Within DFT-LDA, the (100) surface of rubidium manganese phosphide RbMnP (P4/nmm) (thickness t = 13.4 Å) is found to have a workfunction of 2.28 eV.